DFT results

compound & system & method & remark & result \\
\hline
bare Co(0001) & surface Co atom (bonded to 9 Co, and to Pt of the adsorbate; 0.1 Å below the adsorbate-free surface's top heavy atom) beside reacted Pt(MeCp)Me3 (split into C7H10Pt (on Co) and 2 × CH3 (on Co)), coverage 1.19 per nm² & r²SCAN ΔSCF on r²SCAN+rVV10 geometries & its lab check passed, but had no case like this; its calibration, in a metal, may not carry over; other products may be lower; about the mean of a spin-split line & Co 2p3/2 binding energy (referenced to the Fermi level, calibrated to one measured line) 778.51 eV \\
pristine CoSi2(111) terminated by a complete Si–Co–Si triple layer & surface Co atom (bonded to 7 Si, and to Zr of the adsorbate; 0.4 Å below the adsorbate-free surface's top heavy atom) beside intact adsorbed ZrCl4, θ = 0.91 nm⁻² & RPBE ΔSCF on r²SCAN+rVV10 geometries & its lab check passed, but had no case like this; its calibration, in a metal, may not carry over; at best metastable, as a reacted form is lower & Co 2p3/2 binding energy (referenced to the Fermi level, calibrated to one measured line) 778.74 eV \\
hydroxylated monoclinic HfO2(-111), with 2.3 terminal OH and 2.3 bridging OH per nm² & Co atom (bonded to 7 C, and to Hf of the surface) of intact adsorbed CoCp(CO)2, coverage 0.76 per nm² & HSE06 ΔSCF on r²SCAN+rVV10 geometries & its lab check passed, but had no case like this; its calibration, in a metal, may not carry over; a bond of the surface opens; less sure for a transition metal in a compound & cobalt 2p3/2 ionisation energy referred to the adsorbate-free surface's vacuum level after calibration against a single measured line 785.20 eV \\